Crystal  Case  Method  Remark  ε(+1/-1) − E_VBM(β-Ga2O3) [eV]  Transition level below conduction band of β-Ga2O3 (+1/-1) [eV]  E_t − E_v (+1/-1), a-Al2O3 [eV]  Energy from the +1/-1 transition level up to the amorphous Al2O3 CBM [eV]
interstitial hydrogen near the interface of amorphous Al2O3 on (-201) β-Ga2O3  4.3 Å into the β-Ga2O3 from interface 1, bonded to 1 O at charge +1, bonded to 2 Ga at charge -1  DFT-HSE06  one site in one model; one charge is only metastable; this method missed its lab check  4.37  -0.17  3.67  1.76